r2SCAN+rVV10 run on hydroxylated m-ZrO₂(-111) at a bridging OH coverage of 4.5 nm⁻², surface Zr atom (bonded to 6 O and H; 1.3 Å below the adsorbate-free surface's top heavy atom) beside reacted B2H6 (rearranged), adsorbed at a surface density of 0.75 × 10¹⁴ per cm² (remark: other products may be lower) finished: shortest Zr–O bond length = 2.01 Å, longest Zr–O bond length = 2.30 Å, r(Zr-H) = 2.28 Å